Crystal	Case	Theory	Remark	Result
a-InGaZnO4 at a low density of 4.75 g/cm³	O atom (bonded to 2 In and 1 Ga; 2.96 Å from the defect) at an O vacancy holding one H (charge +1; as H on metal; the missing O was bonded to 2 In and 1 Zn; nearest metals In at 2.1 Å, Zn at 2.5 Å, In at 2.6 Å, Zn at 2.9 Å and Zn at 3.7 Å)	LAK on r²SCAN geometries	such values missed their lab check; a learned potential made the glass	¹⁷O quadrupole coupling C_Q (eQV_zz/h) 5.79 MHz
amorphous SiO2 with a surface OH density of 4.1 nm⁻²	C atom (bonded to 3 H and Al; one of 2 alike) of intact adsorbed AlHMe2, adsorbate coverage of 0.69 per nm²	r²SCAN ΔSCF on r²SCAN+rVV10 geometries	not checked against measurements; one small patch, and a learned potential made the glass; the surface is metastable, as it has a lower form; at best metastable, as a reacted form is lower	core-level C 1s binding-energy shift (relative to C bonded to 3 H and Al in gaseous AlHMe2) -1.31 eV; initial-state part of the C 1s shift (relative to C bonded to 3 H and Al in gaseous AlHMe2) -0.73 eV; final-state (screening) part of the C 1s shift (relative to C bonded to 3 H and Al in gaseous AlHMe2) -0.58 eV